Calculations on monoclinic Zn13Nb in C2/m with r²SCAN yield an average Bader volume of Nb of 15.2 Å³ and an average Bader volume of Zn of 15.5 Å³. With r2SCAN+U, we obtain for triclinic Ir2Mn2LaCa3O12 in P1 an average Bader volume of Ca of 11.3 Å³, an average Bader volume of La of 16.7 Å³, an average Bader volume of Mn of 7.8 Å³, an average Bader volume of Ir of 11.6 Å³ and an average Bader volume of O of 12.0 Å³. With r²SCAN, we obtain for orthorhombic BaB4O7 in Pmn21 an average Bader volume of Ba of 20.8 Å³, an average Bader volume of B of 1.2 Å³ and an average Bader volume of O of 11.6 Å³. With r²SCAN, we obtain for rhombohedral Be2BO3Cl in R-3c an average Bader volume of Be of 1.5 Å³, an average Bader volume of B of 1.6 Å³, an average Bader volume of O of 15.5 Å³ and an average Bader volume of Cl of 35.9 Å³. With r2SCAN+rVV10, we obtain for RaSr2P2 in P-3m1 an average Bader volume of Ra of 34.8 Å³, an average Bader volume of Sr of 22.4 Å³ and an average Bader volume of P of 48.1 Å³. Calculations on monoclinic FeMn7Ca4Sr4O24 in Cm with r2SCAN+U yield an average Bader volume of Sr of 14.3 Å³, an average Bader volume of Ca of 11.3 Å³, an average Bader volume of Mn of 6.5 Å³, an average Bader volume of Fe of 6.5 Å³ and an average Bader volume of O of 11.4 Å³. Calculations on AgSbSe2 in I41/amd with r²SCAN yield an average Bader volume of Ag of 20.0 Å³, an average Bader volume of Sb of 22.2 Å³ and an average Bader volume of Se of 26.4 Å³. With r²SCAN, we obtain for Ba3AuAl4 in Pmmn an average Bader volume of Ba of 31.8 Å³, an average Bader volume of Au of 36.5 Å³ and an average Bader volume of Al of 30.8 Å³. Calculations on orthorhombic PtRuNiV in Pmmm with r²SCAN yield an average Bader volume of V of 9.0 Å³, an average Bader volume of Ni of 10.8 Å³, an average Bader volume of Ru of 15.1 Å³ and an average Bader volume of Pt of 17.6 Å³. Calculations on monoclinic RhKP4O12 in C2/m with r²SCAN yield an average Bader volume of K of 20.4 Å³, an average Bader volume of Rh of 11.7 Å³, an average Bader volume of P of 2.9 Å³ and an average Bader volume of O of 16.1 Å³. With r2SCAN+rVV10, we obtain for PtTeCl in P42/mmc an average Bader volume of Pt of 19.5 Å³, an average Bader volume of Te of 27.4 Å³ and an average Bader volume of Cl of 30.0 Å³. Calculations on orthorhombic Ga8Pt3Sr3 in Immm with r²SCAN yield an average Bader volume of Sr of 18.2 Å³, an average Bader volume of Pt of 25.0 Å³ and an average Bader volume of Ga of 19.6 Å³. With r²SCAN, we obtain for orthorhombic AgMg5Ba6 in Cmmm an average Bader volume of Ba of 35.7 Å³, an average Bader volume of Mg of 45.6 Å³ and an average Bader volume of Ag of 44.7 Å³. Calculations on orthorhombic Pb4LiK2Rb in Cmcm with r²SCAN yield an average Bader volume of Rb of 34.3 Å³, an average Bader volume of K of 25.5 Å³, an average Bader volume of Li of 4.5 Å³ and an average Bader volume of Pb of 52.2 Å³. With r²SCAN, we obtain for Cu12GeSi3 in P4/mmm an average Bader volume of Cu of 11.2 Å³, an average Bader volume of Ge of 14.8 Å³ and an average Bader volume of Si of 13.4 Å³. Calculations on VO2 in P1 with r2SCAN+U yield an average Bader volume of V of 6.9 Å³ and an average Bader volume of O of 11.8 Å³.